monoclinic F₈SnTi (space group Pc) by r²SCAN+rVV10 => formation enthalpy -3.12 eV/atom
FeNiB (space group Ima2) by r2SCAN meta-GGA => formation enthalpy -0.21 eV/atom